First-principles data

r2SCAN on HSE06 geometries run on bixbyite In2O3, Mo–Mg defect pair (Mo_In–Mg_In), charge +1, spin 1/2, on the In site with 6 O at a mean 2.18 Å and the In site with 6 O at a mean 2.19 Å, about C1 symmetry, nucleus: In with 6 O at 2.11 to 2.43 Å, 3.41 Å from the atom with the most spin (remark: the isotropic part lacks core polarization) finished: Fermi contact hyperfine parameter a of ¹¹⁵In = 47.0 MHz, anisotropic ¹¹⁵In hyperfine interaction constant b (A∥ = a + 2b) = 0.53 MHz